Computed values

Calculations on the AgRhTi$_{4}$(110) surface (P4/mmm, No. 123) (6.4 Å thick) with r2SCAN+rVV10 yield a mean density of states in a window of roughly ±0.2 eV centred on E$_{F}$ of 1.466 states/eV per atom.